DFT results

Sc₃Ru₃Ge₂Si [P-62m] was studied in vdW-DF2, where its theoretical band gap equals 0.0 eV.

Li3Ag3In2Al4Se12 [I-4] was studied in HSE06 hybrid DFT, where its theoretical band gap equals 2.6 eV.